When NiRuAuSi3 [Pm] is calculated with TM, the density of states within about 0.4 eV of the Fermi level is 0.329 states/eV per atom. We ran DFT (r2SCAN) on Al3Ni2Ru4Ti3 [P3m1] and found that its density of states within about 0.4 eV of the Fermi level is 0.500 states/eV per atom and its energy relative to the P-3m1 order with 67% unlike pairs is 5.066 meV/atom. When VCrB2 [C2/m] is calculated with DFT-LDA, the density of states within about 0.4 eV of the Fermi level is 0.566 states/eV per atom. When NiCo5Si6 [C2/m] is calculated with DFT (PBEsol), the density of states within about 0.4 eV of the Fermi level is 0.673 states/eV per atom, the spin polarisation near the Fermi level is -14.47 % and the largest spin moment on one atom is 0.368 μB. When Rh2CaSrO6 [C2/m] is calculated with hybrid DFT (HSE06), the density of states within about 0.4 eV of the Fermi level is 0.100 states/eV per atom, the spin polarisation near the Fermi level is -97.13 % and the largest spin moment on one atom is 0.576 μB. We ran DFT (r2SCAN) on TiVO4 [Pmn21] (on the lattice of VWO4) and found that its density of states within about 0.4 eV of the Fermi level is 0.221 states/eV per atom, its spin polarisation near the Fermi level is 99.97 %, its shear modulus (Hill average) is 58.30 GPa, its Young's modulus (Hill average) is 143.9 GPa, its largest spin moment on one atom is 0.935 μB and its Poisson's ratio (Hill average) is 0.234. We ran optB88-vdW on Ti12Cu3Ni [I4/mmm] (+1% uniaxial strain along [110]) and found that its density of states within about 0.4 eV of the Fermi level is 1.088 states/eV per atom. We ran DFT-LDA on Hf8NiAg3 [P4/mmm] and found that its density of states within about 0.4 eV of the Fermi level is 0.577 states/eV per atom. When Ir2ScHf [P42/mmc] is calculated with r2SCAN+SOC (remark: doubtful: the cells may differ in a second way, such as a distortion that only some of them made, so their differences needn't come from the stated change), the density of states within about 0.4 eV of the Fermi level is 0.655 states/eV per atom. We ran hybrid DFT (HSE06) on Y2FeCoGe4 [C2] (+0.75% biaxial strain in the (001) plane) and found that its density of states within about 0.4 eV of the Fermi level is 0.454 states/eV per atom. We ran DFT (PBEsol) on PdNi3PtCe [Imma] (remark: doubtful: the average over energy may be far from the value at the Fermi level itself, and can even change the other way) and found that its density of states within about 0.4 eV of the Fermi level is 1.922 states/eV per atom. When LuNaTe2 [P3m1] (P3m1-type order, 38% pairs of dissimilar atoms) is calculated with DFT (PBEsol), the density of states within about 0.4 eV of the Fermi level is 0.221 states/eV per atom and the energy relative to the P63/mmc order is 141.7 meV/atom. When Ag2USi2 [I4/mmm] is calculated with v2-sregTM, the density of states within about 0.4 eV of the Fermi level is 0.980 states/eV per atom and the largest spin moment on one atom is 2.391 μB. We ran DFT (PBEsol) on TiTaSi4 [P2/c] (ε_biax = -1.5% in the (100) plane) and found that its density of states within about 0.4 eV of the Fermi level is 0.274 states/eV per atom, its energy relative to the unstrained cell is 7.808 meV/atom and its mean in-plane stress, positive in tension is -6.154 GPa. We ran r2SCAN+rVV10 on V11Fe [Immm] and found that its density of states within about 0.4 eV of the Fermi level is 1.301 states/eV per atom. When Co4Nb3TaP4 [Pm] (pressurized to 9 GPa) is calculated with DFT-LDA, the density of states within about 0.4 eV of the Fermi level is 0.684 states/eV per atom. When Ni9Co2Mn [P4/mmm] is calculated with LDA+SOC, the density of states within about 0.4 eV of the Fermi level is 1.386 states/eV per atom, the largest spin moment on one atom is 3.018 μB and the largest orbital moment on one atom, in size is 0.094 μB. We ran DFT (PBEsol) on GaAuCa [Pnma] and found that its density of states within about 0.4 eV of the Fermi level is 0.483 states/eV per atom. We ran DFT (r2SCAN) on C2H4Sb4 [P21/c] and found that its density of states within about 0.4 eV of the Fermi level is 0.140 states/eV per atom. When Zr2FeAl3 [P63/mmc] is calculated with SOGGA11 (remark: not the ground state), the density of states within about 0.4 eV of the Fermi level is 0.978 states/eV per atom and the spin polarisation near the Fermi level is 4.20 %. When TaNbC2 [P3m1] is calculated with TPSS, the density of states within about 0.4 eV of the Fermi level is 0.422 states/eV per atom. We ran HSE12 on SnIn7Pt4Rh2 [Pm] (uniaxial strain ∥ [100]: -0.8%) and found that its density of states within about 0.4 eV of the Fermi level is 0.360 states/eV per atom. When CrTa2Ba3O9 [P-3m1] (uniaxial strain ∥ [0001]: +1%) is calculated with DFT (PBEsol), the density of states within about 0.4 eV of the Fermi level is 0.134 states/eV per atom, the spin polarisation near the Fermi level is -77.51 %, the largest spin moment on one atom is 2.054 μB, the energy relative to the unstrained cell is 1.008 meV/atom and the uniaxial stress, positive in tension is 2.473 GPa. When Ca2Ag8BiSb [P-4m2] (+6.75% shear strain between [100] and [001]) is calculated with hybrid DFT (HSE06), the density of states within about 0.4 eV of the Fermi level is 0.311 states/eV per atom, the energy relative to the unstrained cell is 8.767 meV/atom and the shear stress is 1.846 GPa.